Computed values

[DFT (r2SCAN)] Os3CrV2Ta2 in #6, no spin: crystal density = 15.39 g/cm3, cohesive energy = 6.86 eV/atom, DOS at the Fermi level = 0.78 per eV per atom